Calculated properties

## Co2Fe2Ni in I4mm, tetragonal, (100) face, 3.7 Å film
HSEsol results
remark: doubtful: the run may have ended in a false, metastable or unconverged electronic or spin state
vacuum work function: 3.87 eV

## C3Hf2Zr2 in P-1, triclinic, neutral Zr vacancy, 28-atom cell
r²SCAN+rVV10 results
near-Fermi-level density of states (DOS, window half-width ≈ 0.4 eV): 0.326 states/eV per atom

## stillwellite-type BLaO5Si in P31, trigonal, neutral Si self-interstitial, 24-atom cell, from the pure elements
HSE06 results
ΔE_f: 5.49 eV

## As2O2S in C2, monoclinic
rev-vdW-DF2 results
formation energy per atom: -0.86 eV per atom

## Rh6Ti5V in Immm, orthorhombic, (001) face, 18.1 Å film
HSE06 results
computed E_gap: 0.00 eV

## GaMgRu in I4mm, tetragonal
r²SCAN results
average volume per atom: 15.3 Å3/atom

## RbCa2Cl5 in Immm, (100) surface, 8.4 Å film
r²SCAN results
CBM depth below vacuum: 1.68 eV

## FePdRhZn in F-43m, cubic, (110) face, 8.4 Å film
r²SCAN+rVV10 results
near-Fermi-level density of states (DOS, window half-width ≈ 0.2 eV): 0.457 states/eV per atom
largest local magnetic moment (spin contribution): 3.496 μB

## pyrite-type palladium pernitride, substitutional Zr on the Pd site, 1 in 16
PET-OMat-S (machine-learned potential) results
substitutional energy: -2.98 eV

## Hf3S5Se in Cm, monoclinic
rev-vdW-DF2 results
directionally averaged hole effective mass (harmonic mean): 0.317 m₀

## Ag4La5Sn in P4/mmm, tetragonal, (101) face, 14.6 Å film
HSE06 results
near-Fermi-level density of states (DOS, window half-width ≈ 0.2 eV): 0.689 states/eV per atom

## Al3CoCu2Sc2Zr in Amm2, orthorhombic, (010) face, 17.0 Å film
r²SCAN results
near-Fermi-level density of states (DOS, window half-width ≈ 0.2 eV): 0.802 states/eV per atom